Formula & Symmetry & System & Theory & Remark & Result \\
\hline
the gas-phase dissociative ionization e⁻ + BMe2(CH2tBu) → BMe(CH2tBu)⁺ + CH3 + 2 e⁻ & - & - & B2GP-PLYP-D3(BJ)//ωB97X-D3(BJ) & not checked against measurements & thermodynamic threshold (T = 0 K) 9.93 eV \\
hcp Ru (10$\bar{1}$1)[1$\bar{2}$10] symmetrical tilt grain boundary containing F & - & 1.52 solute atoms per nm² & RPBE & the same calculation in r2SCAN missed its lab check & E$_{seg}$ at the most stable site (reference: most stable site in bulk Ru, negative = bound) -0.70 eV \\
a free-standing (001) film of 6 cation layers cut from polar orthorhombic (Pca21) HfO2 & - & polar axis c, with 1 H2O taken up on each face per 26 Å² cell, faces named by its polarization as cut & r2SCAN+rVV10 & not checked against measurements; the film left that phase as it relaxed, and what it became depends on the search & average bond length of OH coordinated to 2 cations on the negatively polarized surface 2.08 Å; average Bader charge q$_{B}$ of OH bridging 2 cations on the negatively polarised face -0.65 e \\
titanium disilicide & Cmcm & freestanding (010) thin film (t = 0.9 nm), 6 atomic layers, both faces Si-terminated and cut 1.99 Å above the next Ti layer & RPBE on rescaled r2SCAN geometries & - & electronic density of states at the Fermi energy, N(E$_{F}$) 0.706 states/(eV atom) \\
low-density amorphous structure of InGaZnO$_{4}$ at 4.75 grams per cubic centimetre & - & O atom (bonded to 3 In and 1 Ga; 3.38 Å from the defect) at an O vacancy holding one H (charge +1; as H on metal; the missing O was bonded to 2 In and 1 Zn; nearest metals In at 1.7 Å, In at 2.4 Å, Ga at 3.1 Å, Zn at 3.3 Å and In at 3.6 Å) & LAK on r2SCAN geometries & such values missed their lab check; a learned potential made the glass & ¹⁷O NMR quadrupolar coupling parameter C_Q 2.44 MHz \\
amorphous In-Ga-Zn oxide (In:Ga:Zn = 3:1:2) & - & In atom (bonded to 6 O at 2.10 to 2.43 Å), defect-free, quenched sample 3 & r2SCAN with semicore states & such values missed their lab check, which had only other elements; a learned potential made the glass; the sign means little, as η is near 1 & C_Q (e²qQ/h) of ¹¹⁵In -212 MHz \\
the gas-phase dissociation MoCl(CO)5 → MoCl(CO)4 + CO & - & - & B2GP-PLYP-D3(BJ)//ωB97X-D3(BJ) & not checked against measurements & bond dissociation energy at 0 K 1.18 eV \\
TiO$_{2}$ (rutile phase, 8-f.u. supercell, 1 Ti replaced with Ge) & - & (110) film clamped to the lattice of SnO2, space group P1, the ideal rutile cell's axes a ≤ b & LDA & not checked against measurements; for one orientation of the dopants & a-axis length 4.533 Å; b-axis lattice constant 4.536 Å; lattice constant c 3.192 Å; cell volume divided by the number of formula units 32.70 Å3; largest cell-angle deviation Δθ$_{max}$ from 90° 4.8 ° \\
transition state of the gas-phase reaction Si(CH3)3(NHSi(CH3)3) + cyclo[NHSiH2NHSiH2] → Si(CH3)3(NHSiH2NHSiH2NHSi(CH3)3) & - & singlet path; second reactant: a molecular model of a silazane ring of two Si; surface modeled: silicon nitride & ωB97X-D3(BJ) & - & absolute value of the imaginary frequency 110 1/cm; Hirshfeld charge of the first reactant fragment 0.10 e \\
vapor-phase elimination of atomic N from C$_{2}$N$_{2}$ to give NCC & - & parent molecule: cyanogen & r2SCAN-D4//ωB97X-D3(BJ) & not checked against measurements & bond dissociation energy at 0 K 8.45 eV \\
amorphous GaZnO_x (Ga/Zn = 5/1) & - & O atom (bonded to 3 Ga at 1.86 to 1.97 Å), defect-free, quenched sample 1 & LAK on r2SCAN geometries & such values missed their lab check; a learned potential made the glass & ¹⁷O NMR quadrupolar coupling parameter C_Q 5.22 MHz \\
amorphous InGaO_x (In/Ga = 1/1) & - & O atom (neighbours Ga at 1.99 Å (which has 4 O), In at 2.06 Å (5 O), In at 2.18 Å (6 O), In at 2.22 Å (7 O); 2.48 Å from the defect) at interstitial H (charge -1; as H on metal; nearest metals Ga at 1.7 Å, In at 2.0 Å, In at 2.7 Å, Ga at 3.0 Å and In at 3.6 Å) & HSE06 on r2SCAN geometries & such values missed their lab check; a learned potential made the glass; usually not the lowest form at this charge & ¹⁷O NMR quadrupolar coupling parameter C_Q -2.47 MHz; η$_{Q}$ 0.78 \\
bare Pt(111) surface & - & one impact of a neutral 14.3 eV Xe atom, incident at 45° from the normal, on a line that passes 1.61 Å from Pt at the top and 0.84 Å from Pt at the top, slab at 0 K & r2SCAN molecular dynamics & one trajectory, not a mean & peak depth of the impinging Xe relative to the slab's highest atom (negative on the vacuum side) -1.82 Å; distance of closest approach between the projectile and any Pt atom 2.07 Å; maximum recoil energy of any Pt target atom 2.46 eV \\
addition channel of the gas-phase MoO$_{2}$I$_{2}$ + N$_{2}$H$_{4}$ reaction leading to MoO(NH$_{2}$NH)(OH)I$_{2}$ & - & - & transition-state theory with Eckart tunneling on r2SCAN-D4//ωB97X-D3(BJ) & not checked against measurements; may be far slower at low pressure & common logarithm of the high-pressure limiting rate coefficient in cm³ molecule⁻¹ s⁻¹ at 100 °C -20.4; common logarithm of the high-pressure limiting rate coefficient in cm³ molecule⁻¹ s⁻¹ at 200 °C -19.4; common logarithm of the high-pressure limiting rate coefficient in cm³ molecule⁻¹ s⁻¹ at 300 °C -18.7; common logarithm of the high-pressure limiting rate coefficient in cm³ molecule⁻¹ s⁻¹ at 400 °C -18.1 \\
LiRuGa$_{2}$ & Fm$\bar{3}$m & r2SCAN structure & PBEsol & - & areal ballistic conductance for transport normal to the (001) plane 0.871 ×10¹⁵ S/m²; areal ballistic conductance for transport normal to the (110) plane 0.864 ×10¹⁵ S/m²; areal ballistic conductance for transport normal to the (111) plane 0.858 ×10¹⁵ S/m² \\
Ga_i in amorphous AlN & - & charge +1, Fermi level at mid-gap, mean over cells' lowest sites & PBEsol on r2SCAN geometries & not checked against measurements; a learned potential made the glass & solution energy referenced to bulk Ga 0.86 eV; incorporation energy relative to an isolated Ga atom -2.20 eV \\